When BaCaZnS3 (Cmcm) is calculated with HSE06, the calculated E_gap is 3.16 eV.

We ran HSEsol on Mg2Au2Ga (C2/m) and found that its calculated E_gap is 0.00 eV.